Computed values

At the LAK on r2SCAN geometries level, interstitial H (charge 0; as H on metal; nearest metals Zn at 1.7 Å, Zn at 2.6 Å, Ga at 2.9 Å, Ga at 3.2 Å and Zn at 3.3 Å) in amorphous oxide with a metal composition of In:Ga:Zn = 1:2:1 (remark: not checked against measurements; a learned potential made the glass; the structure isn't a minimum in HSE06; this form is never the stable one in HSE06) shows a standard deviation of the whole ESR pattern from In, Ga and H hyperfine splittings of 17.0 mT, a standard deviation of the whole ESR pattern from In, Ga and H hyperfine splittings (without the nucleus that adds most) of 2.9 mT and a participation ratio of the spin (as a share of a cell of about 170 atoms) of 0.026.
According to LAK on r2SCAN geometries, an O vacancy (charge +1; the missing O was bonded to 1 In and 2 Ga; nearest metals In at 1.8 Å, Ga at 1.8 Å, Ga at 2.8 Å, Ga at 3.2 Å and Zn at 3.6 Å) in low-density a-InGaZnO4 (ρ = 4.75 g/cm³) (remark: not checked against measurements; a learned potential made the glass; this form is never the stable one in HSE06) has a standard deviation of the whole ESR pattern from In, Ga and H hyperfine splittings of 140.6 mT, a standard deviation of the whole ESR pattern from In, Ga and H hyperfine splittings (without the nucleus that adds most) of 55.1 mT and a participation ratio of the spin (as a share of a cell of about 170 atoms) of 0.051.